Calculated properties

When orthorhombic MgCd₂Se₃ [Imm2] is calculated with a fit to the RPA's screening (on r2SCAN's bands), the inverse screening radius is 1.16 Å⁻¹.
When the (121) surface of Cu3Au2 [P4/m] is calculated with RPBE, the H adsorption energy (RPBE) is -0.03 eV, the RPBE adsorption energy of OH is 0.26 eV and the RPBE ΔΔE_ads (H − OH) is -0.30 eV.